First-principles data

optB88-vdW predicts that Pd4 Te1 (space group P4̄2₁c, tetragonal) has a density of states N(E) averaged over approximately EF ± 0.4 eV of 0.475 states/eV per atom.
optB88-vdW predicts that Ge2 Hf1 Ta2 Ti1 (space group I4mm, tetragonal) has a density of states N(E) averaged over approximately EF ± 0.4 eV of 0.570 states/eV per atom.
DFT-PBEsol predicts that ZrV5 (space group P2/m) has a density of states N(E) averaged over approximately EF ± 0.4 eV of 1.623 states/eV per atom and a largest normal-mode wavenumber at the simulation cell's Brillouin-zone center of 266.4 cm⁻¹.
DFT (r2SCAN) gives Ir1 Rh5 W2 (space group Amm2, orthorhombic) a density of states N(E) averaged over approximately EF ± 0.4 eV of 0.669 states/eV per atom, a largest normal-mode wavenumber at the simulation cell's Brillouin-zone center of 247.2 cm⁻¹ and a mixing enthalpy with respect to P63/mmc WIr₃ and P63/mmc WRh₃ of -6.515 meV/atom.